Computed values

Compound	Symmetry	System	Method	Remark	Density of states within about 0.4 eV of the Fermi level [states/eV per atom]
Ag₂ScO₄	I4₁/a	cell parameters taken from ScCu₂O₄	LDA	doubtful: a missing or small moment may come from starting with too little spin, or none	0.454
Ga₂BN₂Sb	P3m1	cell parameters taken from Al₂BN₂Sb	optB88-vdW	-	0.107